## TaFe4Hg (F-43m, #216)
AM05 results
calculated energy band gap: 0.00 eV

## C8H12S4 (P-1)
rVV10 results
remark: doubtful
m_e*: 2.48 m₀

## CH6F6N3As (R-3m), at 1.5 GPa
r2SCAN+D3(BJ) results
remark: doubtful: two programs disagree under rVV10
mean nearest-neighbor separation: 1.326 Å
shortest F–X distance (X in the first shell): 1.737 Å
distance from F to its farthest first-shell neighbor: 1.739 Å

## Rb2MoOCl5 (I4mm)
MGGAC results
maximum local spin moment: 0.888 μB

## TiVS2Se2 (P-6m2, #187)
rVV10 results
ΔH_f: -0.92 eV atom⁻¹

## CrIr3 (Pm-3m, #221), +2.25% shear deformation between [110] and [001]
OFR2 results
average DOS within approximately ±0.2 eV of the Fermi level: 0.706 states/eV per atom
average Fermi velocity: 5.774 10⁵ m/s
spin polarization around the Fermi energy: 40.24 %
maximum local spin moment: 1.926 μB
E_strain: 6.016 meV per atom
shear stress: 6.268 GPa

## SrCu2O3 (Pmmn)
PBEsol+DMFT results
calculated energy band gap: 1.19 eV

## VPtS2Se2 (Pm), on the lattice of TaPtS2Se2
r2SCAN+D3(BJ) results
net spin moment: 0.17 μ_B/atom

## CaWMnP2 (I-4m2), -2% uniaxial strain along [100]
PBEsol results
net spin moment: 0.45 μ_B/atom

## ScPt6Zn (P4/mmm, #123)
HSEsol results
calculated energy band gap: 0.00 eV

## Pt5Mn (P4/mmm, #123)
r2SCAN results
remark: not the ground state
average DOS within approximately ±0.2 eV of the Fermi level: 1.024 states/eV per atom
spin polarization around the Fermi energy: 25.65 %
Hill shear modulus: 72.34 GPa
modulus of elasticity (Hill average): 196.7 GPa
C11: 374.9 GPa
C12: 137.2 GPa

## Sc2FeAl4Ge2 (I4/mmm, #139)
vdW-DF2 results
remark: doubtful: it includes the strain energy of another functional's geometry
ΔH_f: -0.46 eV atom⁻¹

## Cd5Zn2Se3Te4 (R3m, #160), +2.25% shear deformation between [1-100] and [11-20]
PBEsol results
remark: doubtful: the gap is so narrow that the bands may be crossed or inverted
calculated E_g^dir: 0.111 eV

## Zr2Ti2Ru3N7 (R3m, #160), under biaxial strain of -1% in the (0001) plane
HSE06 results
average DOS within approximately ±0.4 eV of the Fermi level: 0.132 states/eV per atom
E_strain: 4.244 meV per atom
mean biaxial stress (tension positive): -6.564 GPa

## Sc3Ru2Zn4 (C2/m)
PBEsol results
B_0: 107 GPa

## Zn3PbTe4 (P-43m, #215), at the lattice parameters of Cd3PbTe4
MACE-MPA-0 (machine-learned potential) results
B_0: 21 GPa